DFT results

* ordered Na$_{1.5}$Li$_{0.5}$MnO$_3$ (space group P$\bar{3}$1m): PBE+U largest local magnetic moment (spin contribution) 3.160 μB
* In2PF (space group P4/nmm): PBE+D3 density of states within about 0.2 eV of the Fermi energy 0.193 states/eV per atom